Simulation summary

Compound & Space group & System & Method & Remark & Result \\
\hline
β-gallium sesquioxide & C2/m, monoclinic & vacancy–lithium defect pair (V$_{O}$–Li$_{Ga}$), charge -2, on the O site with 3 Ga at 1.84 to 1.94 Å and the Ga site with 6 O at 1.94 to 2.07 Å, atom: O with 2 Ga at 1.79 to 1.87 Å and 1 Li at 1.96 Å, 2.0 Å from the defect & HSE06 ΔSCF on r²SCAN geometries & such values missed their lab check & core-level O 1s binding-energy shift (relative to the same site in the perfect crystal) -1.57 eV; core-level O 1s binding-energy shift (relative to the mean over O's sites in the perfect crystal) -1.80 eV \\
F-terminated amorphous Al$_{2}$O$_{3}$ (7.2 F nm⁻²) & - & O atom (bonded to C and Al, and to Al of the surface) of intact adsorbed AlMe2(OiPr), coverage 0.90 per nm² & r²SCAN ΔSCF on r²SCAN+rVV10 geometries & not checked against measurements; one small patch, and a learned potential made the glass; the surface is metastable, as it has a lower form; a bond of the surface opens & core-level O 1s binding-energy shift (relative to O bonded to C and Al in gaseous AlMe2(OiPr)) 1.62 eV; initial-state part of the O 1s shift (relative to O bonded to C and Al in gaseous AlMe2(OiPr)) 2.40 eV; final-state (screening) part of the O 1s shift (relative to O bonded to C and Al in gaseous AlMe2(OiPr)) -0.78 eV \\
amorphous ZrO2 on amorphous SiO2 & - & O atom (bonded to 1 Si at 1.63 Å and 2 Zr at 2.17 to 2.33 Å; 4.8 Å from the defect's centre; 0.1 Å into the amorphous ZrO2 from the interface) at an O vacancy (charge +2; 2.8 Å into the amorphous ZrO2 from the interface) in a stack & r²SCAN ΔSCF on HSE06 geometries & atoms' shifts narrowly missed their lab check; one small model of the interface; includes a wider rearrangement of the stack; atoms move off their sites & core-level O 1s binding-energy shift (relative to the same atom without the defect) 1.06 eV \\
a-SiO$_{2}$-coated a-InGaZnO$_{4}$ & - & O atom (bonded to 1 W at 1.81 Å, 1 Ga at 1.91 Å and 1 In at 2.34 Å; bonded to the added W; 6.3 Å into the amorphous InGaZnO4 from the other interface) at W on Ga's site with added H (charge +4; 6.8 Å into the amorphous InGaZnO4 from the interface) in a stack & HSE06 ΔSCF & atoms' shifts narrowly missed their lab check; one small model of the interface; includes a wider rearrangement of the stack; an unsure alignment & core-level O 1s binding-energy shift (relative to the same atom without the defect) 2.06 eV \\
amorphous indium gallium oxide with an atomic In:Ga ratio of 1:1 & - & O atom (neighbours Ga at 1.83 Å (which has 4 O), Ga at 1.92 Å (4 O), Ga at 1.96 Å (3 O); 3.3 Å from the defect) at an O vacancy (charge 0; the missing O was bonded to 3 In and 1 Ga; nearest metals Ga at 1.6 Å, In at 2.1 Å, In at 2.6 Å, In at 2.6 Å and Ga at 3.6 Å) & r²SCAN ΔSCF & not checked against measurements; a learned potential made the glass & core-level O 1s binding-energy shift (relative to its element's mean in the defect-free film) 0.80 eV \\
bare θ-TaN(0001), ending in Ta & - & O atom (bonded to 3 Ta of the surface; one of 2 alike) of reacted MoO2Cl2 (split into ClMo (on Ta), 2 × O (on Ta) and Cl (on Ta)), coverage 1.12 per nm² & PBEsol ΔSCF on r²SCAN+rVV10 geometries & not checked against measurements; the surface is metastable, as it has a lower form; other products may be lower & core-level O 1s binding-energy shift (relative to O bonded to Mo in gaseous MoO2Cl2, after adding the adsorbate-free surface's work function) -2.63 eV \\
pristine anatase TiO$_{2}$(101) & - & O atom (bonded to Mo) of intact adsorbed MoOCl4, coverage 0.86 per nm² & HSE06 ΔSCF on r²SCAN+rVV10 geometries & not checked against measurements; partly dissociated, with a bond stretched by over 18%; at best metastable, as a reacted form is lower & core-level O 1s binding-energy shift (relative to O bonded to Mo in gaseous MoOCl4) -1.83 eV \\
a-Al$_{2}$O$_{3}$ on ($\bar{2}$01)-oriented β-Ga$_{2}$O$_{3}$ & - & O atom (bonded to 1 H at 0.96 Å and 3 Ga at 1.95 to 2.22 Å; bonded to the added H; 3.2 Å into the β-Ga2O3 from the interface) at interstitial H (charge +1; 4.0 Å into the β-Ga2O3 from the interface) in a stack & PBEsol ΔSCF on HSE06 geometries & atoms' shifts narrowly missed their lab check; one small model of the interface; the glass has partly ordered & core-level O 1s binding-energy shift (relative to the same atom without the defect) 2.37 eV; initial-state part of the O 1s shift (relative to the same atom without the defect) 1.91 eV; final-state (screening) part of the O 1s shift (relative to the same atom without the defect) 0.46 eV \\
amorphous phase of In-Ga-Zn-O with 5:1:6 cation stoichiometry & - & O atom (neighbours Zn at 1.93 Å (which has 4 O), In at 2.13 Å (6 O), In at 2.20 Å (5 O); 2.59 Å from the defect) at interstitial H (charge -1; as H on metal; nearest metals In at 1.9 Å, In at 2.1 Å, Zn at 2.7 Å, Zn at 2.9 Å and In at 3.1 Å) & HSE06 ΔSCF on r²SCAN geometries & not checked against measurements; a learned potential made the glass; usually not the lowest form at this charge; without the cell's charged background, about 0.2 eV higher per unit of positive charge & core-level O 1s binding-energy shift (relative to its element's mean in the defect-free film) -0.95 eV \\
amorphous indium zinc oxide with an atomic In:Zn ratio of 5:1 & - & O atom (neighbours In at 2.06 Å (which has 6 O), In at 2.09 Å (5 O), In at 2.11 Å (6 O); 2.67 Å from the defect) at an O vacancy with one H 3.7 Å away (charge -1; as H on metal; the missing O was bonded to 3 In; the metals nearest to the vacant site are In at 1.9 Å, In at 2.0 Å, In at 2.4 Å, In at 2.7 Å and Zn at 4.0 Å) & LAK ΔSCF on r²SCAN geometries & not checked against measurements; a learned potential made the glass; the structure isn't a minimum in HSE06; it may ionize in a larger cell; metals trap two of the electrons, and in HSE06 such forms are almost never as stable as charge +1; without the cell's charged background, about 0.2 eV higher per unit of positive charge & core-level O 1s binding-energy shift (relative to its element's mean in the defect-free film) -0.95 eV \\
amorphous indium gallium oxide with an atomic In:Ga ratio of 1:5 & - & O atom (of a hydroxyl; neighbours Ga at 2.02 Å (which has 5 O), Ga at 2.15 Å (5 O), In at 2.32 Å (6 O); H at 0.991 Å; 0.99 Å from the defect) at interstitial H (charge +1; as a hydroxyl; nearest metals Ga at 2.5 Å, Ga at 2.6 Å, In at 2.8 Å, Ga at 2.8 Å and Ga at 2.8 Å) & LAK ΔSCF on r²SCAN geometries & a learned potential made the glass; includes a lasting rearrangement of the glass; without the cell's charged background, about 0.2 eV higher per unit of positive charge & core-level O 1s binding-energy shift (relative to its element's mean in the defect-free film) 1.43 eV \\
MgO & Fm-3m & Ag on Mg's site, charge -1, atom: O with 5 Mg at 1.95 to 2.10 Å and 1 Ag at 2.31 Å, 2.3 Å from the defect & r²SCAN ΔSCF & such values missed their lab check & core-level O 1s binding-energy shift (relative to the perfect crystal) -0.97 eV; initial-state part of the O 1s shift (relative to the perfect crystal) -0.71 eV; final-state (screening) part of the O 1s shift (relative to the perfect crystal) -0.26 eV \\